r2SCAN gives an O–B defect pair (Oᵢ–B_Ge) in zinc-blende Si₀.₅Ge₀.₅ (an ordered alloy, charge -1, Cs symmetry, local vibrational mode: the 3rd highest of 11, an asymmetric Si-B-Si stretch) a share of the mode's kinetic energy (on the defect's B) of 0.80, a share of the mode's kinetic energy (on a Si 2.10 Å from the defect's B, the higher in share of 2 such) of 0.10, a share of the mode's kinetic energy (on a Si 2.10 Å from the defect's B, the lower in share of 2 such) of 0.08 and an angle of the motion from a ⟨110⟩ direction (for the defect's B) of 4 degrees.
HSE06 gives an Y–C defect pair (Y_Hf–C_O) in ferroelectric orthorhombic hafnium dioxide (charge 0, spin 1/2, on the O site with 4 Hf at a mean 2.18 Å, about C1 symmetry, nucleus: O with 1 C at 1.44 Å and 4 Hf at 2.16 to 2.74 Å, 1.44 Å from the atom with the most spin) (remark: the electron may be partly the host's own) an isotropic ¹⁷O hyperfine coupling a of -11.4 MHz, an axial ¹⁷O hyperfine coupling b (A∥ = a + 2b) of -18.0 MHz, a quadrupole coupling eQVzz/h of ¹⁷O of -7.79 MHz, a field-gradient asymmetry η of 0.11, a net spin on the atom (in its Voronoi cell) of 0.101 electrons and a net s spin on the atom (in its PAW sphere) of 0.002 electrons.